First-principles data

Calculations on an ordered monolayer of the thiol C6H6S (R-SH → RS* + ½ H2, R = phenyl) on unmodified RuAl (110) surface (coverage 3.19 molecules nm⁻², 2 per surface cell) with rev-vdW-DF2 (remark: r2SCAN+rVV10's magnetism here may be an artefact; a ring has leant over, and binds through its carbons) yield an average number of bonds anchoring the adsorbate to the surface of 5.5 per molecule, an avg. bond length, adsorbate S to substrate Ru of 2.34 Å, an avg. bond length, adsorbate C to substrate Ru of 2.28 Å, a length of the bond between the molecule's carbon atom and the surface aluminum atom of 2.30 Å and a length of the bond between the molecule's sulfur atom and the surface aluminum atom of 2.54 Å.
With ωB97X-D3(BJ), we obtain for the transition state of the gas-phase ligand exchange Ti(N(CH3)2)2Cl2 + SiH3N(CH3)2 → Ti(N(CH3)2)3Cl + SiH3Cl (singlet path) a length of the forming Si–Cl bond of 2.29 Å and a Mayer bond order (MBO) of the Si–Cl bond being formed of 0.68.
Calculations on the Vac_Al–S_N center in 2H-AlN (charge -1, spin 1/2, about C1 symmetry, nucleus: Al with 3 N at 1.86 to 1.88 Å and 1 S at 2.23 Å, 5.16 Å from the atom with the most spin) with DD-PBE0 on HSE06 geometries (remark: rough, as it's sensitive to the k-mesh; the isotropic part lacks core polarization) yield an isotropic hyperfine parameter a for ²⁷Al of 3.25 MHz and a b(²⁷Al) = (A∥ − A_iso)/2 of 1.55 MHz.
Calculations on one H₂O impurity, intact or dissociated to a hydroxyl pair, in a-In-Ga-O (In:Ga = 1:5) (at a site beside a void where it rests at charge 0 as two hydroxyls, with O bonded to Ga at 1.94 Å, In at 2.18 Å, In at 2.62 Å, and O bonded to Ga at 2.06 Å, In at 2.15 Å) with HSE06 (remark: a learned potential made the glass; not checked against measurements, and a related check on crystals missed; one site in one model; includes a lasting rearrangement of the glass) yield a reaction energy for dissociation of the molecule into two hydroxyls of -0.31 eV.
Calculations on the N_O–Al_In center in c-In2O3 (charge +2, spin 1/2, on the In site with 6 O at a mean 2.19 Å, about C1 symmetry, nucleus: In with 6 O at 2.13 to 2.36 Å, 3.34 Å from the atom with the most spin) with r2SCAN on HSE06 geometries (remark: the isotropic part lacks core polarization) yield a ¹¹⁵In isotropic hyperfine constant of 98.8 MHz and an axial hyperfine parameter b for indium-115 (with A∥ = a + 2b) of 7.66 MHz.
With HISS, we obtain for a near-interface V_Ga at Al2SiO5/GaN(0001) (4.1 Å into the GaN from interface 2, the N face, (000-1), of GaN against Al2SiO5, at a site bonded to 4 N, Fermi level at the VBM of GaN, against α-Ga) (remark: one site in one model; the defect moves or rebonds away from this site; not converged with the cell's size; a hybrid's energy for a metal is a doubtful reference; not checked against measurements) an E_form(q = +3) of 4.04 eV and an E_form(q = +2) of 5.28 eV.
Calculations on Ti(CH3)2Cp2 adsorbed on Si/Ti-terminated C54-TiSi2(131) (axes a < b < c) with RPBE//rev-vdW-DF2 (remark: the same calculation in rev-vdW-DF2 missed its lab check) yield an E_ads (negative if bound) of -0.45 eV and a formation energy, ΔE_form, using solid Ti, CH4 gas and H2 gas as references of 12.88 eV.
Calculations on a Sn atom (in a molecule with no bond to the surface; bonded to 4 N) of intact adsorbed Sn(NMe2)4 on α-cristobalite SiO2(101) with 2.4 OSiMe3 and 2.4 OH per nm² (coverage 0.61 per nm²) with r2SCAN on r2SCAN+rVV10 geometries (remark: one of several forms of this termination; at best metastable, as a reacted form is lower) yield a net Bader charge of the tin atom in the ground state of 2.08 e, a Bader charge of Sn with the core hole (hole charge included) of 2.27 e and a ΔN_Bader of the adsorbate (core-hole state minus ground state, overestimates charge transfer) of 0.09.
Calculations on one Kr atom in amorphous Ga2O3 (at one cell's bottleneck, in a ring of 6 Ga and 6 O atoms, centred 1.69 Å from the nearest atom of the undisturbed glass, closest contact Kr to O 2.55 Å) with r2SCAN+rVV10 (remark: not checked against measurements; a learned potential made the glass; bonds of the glass change) yield a permeation barrier (highest point on the lowest-barrier path through the glass, relative to the free gas) of 4.55 eV, an ETS − E_min for diffusion (TS: highest point of the easiest path through the glass, min: lowest-energy site) of 3.50 eV and a permeation-barrier zero-point correction ΔE_ZPE of 0.02 eV.
With HSE06, we obtain for N on C's site next to Ti on Si's site in 4H-SiC (P63mc) (4H polytype, charge 0, spin 1/2, on the hexagonal site of C and the quasi-cubic site of Si, about Cs symmetry, nucleus: Ti with 3 C at 2.01 to 2.13 Å and 1 N at 2.11 Å, part of the defect and with the most spin) (remark: not checked against measurements) a nuclear quadrupole coupling constant CQ of ⁴⁷Ti of -31.0 MHz and an EFG asymmetry parameter η of 0.22.
Calculations on a freestanding (10-10) thin film (t = 3.05 nm) of TaN (#187) (24-atomic-layer slab, asymmetrically terminated, topmost layer Ta) with r2SCAN yield a relaxed interlayer spacing d_1,2 (layers numbered from the top) of 0.873 Å, a relaxed interlayer spacing d_2,3 (layers numbered from the top) of 1.668 Å and a relaxed interlayer spacing d_3,4 (layers numbered from the top) of 0.858 Å.
With r2SCAN+rVV10, we obtain for a shorted capacitor of polar (Pca21) Hf0.5Zr0.5O2 (001) between Ti-ended TiN(111) electrodes (8 cation planes thick, ordered alloy, rock-salt TiN strained to fit the film, abrupt single-domain model, polarization counted from cubic fluorite, with Nb in place of the metal of the electrode's first plane at its top interface, polarized away from the top interface, planes counted from the interface that the polarization points away from) (remark: not checked against measurements; the film became distorted at an interface) a layer-projected DOS at the Fermi energy, cation layer 1 of 0.15 per eV per cation, a layer-projected DOS at the Fermi energy, cation layer 2 of 0.012 per eV per cation, a layer-projected DOS at the Fermi energy, cation layer 3 of 0.00086 per eV per cation, a layer-projected DOS at the Fermi energy, cation layer 4 of 0.00026 per eV per cation, a layer-projected DOS at the Fermi energy, cation layer 5 of 0.0012 per eV per cation and a layer-projected DOS at the Fermi energy, cation layer 6 of 0.016 per eV per cation.
Calculations on W_2 cluster on the bare buckled-dimer Si(100) surface in its p(2×2) cell (most favorable adsorption geometry found, cluster unreacted with the surface) with PBEsol (remark: the same calculation in r2SCAN+rVV10 missed its lab check; may include a change of the surface itself; the intact adatom is only metastable; rests on an intact structure that is metastable against reacting with the surface) yield a binding energy per atom relative to isolated adatoms (positive = bound) of 0.23 eV and a dissociation energy for loss of one atom as an isolated adatom of 0.46 eV.
With HSE06 ΔSCF on r2SCAN geometries, we obtain for the nearest metal to an H on metal at an O vacancy holding one H (charge +1) in amorphous 2:1:3 indium-gallium-zinc oxide (remark: not checked against measurements; a learned potential made the glass; some sites include a lasting rearrangement of the glass) a 1σ of the In 3d CLS (N = 7 sites with In as that atom) of 0.27 eV and a 1σ of the Zn 2p CLS (N = 10 sites with Zn as that atom) of 0.26 eV.
Calculations on a Zn atom (bonded to 3 O at 2.00 to 2.05 Å and 1 Zn at 2.78 Å; 1.7 Å from the defect's centre; 1.4 Å into the amorphous InGaZn4O7 from the interface) at an O vacancy (charge 0; 2.2 Å into the amorphous InGaZn4O7 from the interface) in a stack of amorphous Al2O3 on amorphous InGaZn4O7 with PBEsol ΔSCF on HSE06 geometries (remark: atoms' shifts narrowly missed their lab check; one small model of the interface) yield a Zn 2p binding energy shift with respect to the same atom without the defect of 0.16 eV, an initial-state contribution to the Zn 2p core-level shift relative to the same atom without the defect of 0.76 eV and a final-state relaxation contribution to the Zn 2p BE shift vs. the same atom with no defect of -0.60 eV.
Calculations on an O atom (bonded to H and C) of intact adsorbed HCOOH on clean Cu(100) (surface concentration Γ = 0.99 nm⁻²) with RPBE ΔSCF on r2SCAN+rVV10 geometries yield an O 1s binding energy (referenced to the Fermi level, calibrated to one measured line) of 533.65 eV.
With HSE06 ΔSCF, we obtain for an added F atom (bonded to 1 Si at 1.60 Å; 0.7 Å into the amorphous SiO2 from the Si/SiO2 interface at the channel's upper face) at a Si dangling bond (backed by two Si and one O) with added F (charge 0; 0.1 Å into the amorphous SiO2 from the Si/SiO2 interface at the channel's upper face) in a stack of HfO2 on SiO2 on Si(001) (model 2) (remark: atoms' shifts narrowly missed their lab check; one small model of the interface) a F 1s peak position in binding energy (zero at the Si VBM, one-point experimental calibration) of 685.46 eV.
Calculations on solute Y atoms in TiB2 (#191) (rich limits from the elemental reference phases or the onset of spontaneous vacancy formation, neglecting secondary compound phases) with r2SCAN (remark: this method missed its lab check; may not be converged with the cell's size; this route is in doubt) yield a Ti-rich equilibrium activation enthalpy of diffusion via V_Ti, with its most stable site as the zero of energy of 11.13 eV and an activation energy for Ti-vacancy-mediated diffusion at equilibrium under B-rich conditions, referenced to the most stable site of 7.77 eV.
With RPBE on r2SCAN geometries, we obtain for solute Os atoms in W (#229) (remark: the same calculation in r2SCAN missed its lab check on differences between solutes) an equilibrium activation enthalpy of vacancy-assisted diffusion, with its most stable site as the zero of energy of 4.32 eV.
Calculations on an O atom (bonded to 2 In and 1 Ga; 2.52 Å from the defect) at an O vacancy holding one H (charge +1; as H on metal; the missing O was bonded to 2 In and 2 Ga; nearest metals Ga at 1.9 Å, Ga at 2.2 Å, In at 2.4 Å, In at 2.4 Å and Zn at 3.5 Å) in amorphous 2:3:1 indium-gallium-zinc oxide with r2SCAN (remark: not checked against measurements; a learned potential made the glass; without the cell's charged background, about 0.2 eV higher per unit of positive charge; with the core hole its sign may differ) yield an initial-state O 1s binding energy relative to the average for oxygen in the defect-free film of 0.29 eV and a defect-induced initial-state shift in the O 1s binding energy of the same atom of 0.47 eV.
With LAK with a full core hole on r2SCAN geometries, we obtain for an O atom (of a hydroxyl; neighbours Ga at 1.93 Å (which has 5 O), Zn at 2.02 Å (5 O), Zn at 2.14 Å (4 O); H at 0.983 Å; 0.98 Å from the defect) at interstitial H (charge +1; as a hydroxyl; nearest metals Zn at 2.3 Å, Ga at 2.6 Å, Ga at 2.6 Å, Zn at 2.6 Å and Zn at 2.7 Å) in amorphous Ga-Zn oxide (Ga:Zn = 1:1) (remark: such values missed their lab check; a learned potential made the glass) an O K-edge NEXAFS onset shift referenced to the same atom without the defect of 1.82 eV and an O K-edge NEXAFS centroid shift referenced to the same atom without the defect of 1.03 eV.
Calculations on an ordered monolayer of the alcohol C10H5F17O (R-OH → RO* + ½ H2, R = 1H,1H,2H,2H-perfluorodecyl) on clean Co(0001) (coverage 3.17 molecules nm⁻², 1 per surface cell) with BEEF-vdW on rev-vdW-DF2 geometries (remark: this kind of calculation missed its lab check; such changes were mostly too negative) yield a work function difference (coated minus uncoated) of -0.46 eV.
With r2SCAN on HSE06 geometries, we obtain for the Vac_O–Mg_Zr center in monoclinic ZrO2 (charge -1, spin 1/2, on the O site with 3 Zr at a mean 2.09 Å, about C1 symmetry, nucleus: O with 3 Zr at 2.09 to 2.24 Å and 1 Mg at 2.36 Å, 4.46 Å from the atom with the most spin) (remark: in a test radical the isotropic part was over 25% off the all-electron value) a ¹⁷O isotropic hyperfine coupling constant of -11.7 MHz and an electron–nuclear dipolar coupling constant T for ¹⁷O (A∥ = A_iso + 2T) of -4.08 MHz.
With r2SCAN, we obtain for nitrogen vacancy near the HfO2/GaN(0001) interface (0.9-Å depth in GaN relative to interface 2, (000-1) (N-polar) GaN face adjoining HfO2, bonded to 3 Ga plus 1 Hf atoms) (remark: one site in one model; a metastable level in HSE06; the same calculation in HSE06 missed its lab check) a thermodynamic charge-state transition energy (+1/0) from the valence band top of GaN of 2.18 eV and a thermodynamic charge-state transition energy (0/-1) from the valence band top of GaN of 2.08 eV.